DFT results

a free-standing (101) film of 5 cation layers cut from tetragonal (P42/nmc) HfO2, indexed on a 3.6 × 3.6 × 5.2 Å cell, with 4 H2O taken up on each face per 45 Å² cell
functional: one-shot HSE06 on r2SCAN+rVV10 orbitals and geometries
remark: not checked against measurements; it may have no barrier to the lower form; some molecules are loosely bound and turn easily; sensitive to the arrangement of H; only metastable; the k-mesh can miss a band edge
electron affinity (from the bulk band edge, face with the higher vacuum level): 0.85 eV
electron affinity (from the bulk band edge, face with the lower vacuum level): 0.61 eV

isolated slab with 6 metal-atom layers built from bulk ferroelectric Pca21 ZrO₂ in the (001) orientation, slab at +3% equibiaxial strain, polar axis along [001], coverage of 1 OH⁻ (positive face) and 1 H⁺ (negative face) per 28 Å²
functional: r2SCAN+rVV10
remark: not checked against measurements; sensitive to the arrangement of H; the k-mesh can miss a band edge
electron affinity (from the bulk band edge, polarization's positive face): 2.42 eV
electron affinity (from the bulk band edge, polarization's negative face): 1.93 eV